HSE06 hybrid DFT run on Ag₄Al₃ (R3m, #160), (112̄0) face, slab thickness = 7.3 Å finished: calculated band gap E_g = 0.00 eV
PBEsol+SOC run on SrCaPtAl (R3m), (11-20) surface, 12.9 Å film finished: calculated band gap E_g = 0.00 eV
sX-LDA run on mercuric selenide (HgSe) (Pmn2₁, #31), (110) face, slab thickness = 7.8 Å finished: calculated band gap E_g = 1.37 eV; vs measured: bulk HgSe (F-43m): band gap 0.0 eV (zero-gap material)
DFT (PBEsol) run on ZrMoO₄ (Cmmm, #65), (100) face, slab thickness = 13.4 Å finished: calculated band gap E_g = 0.00 eV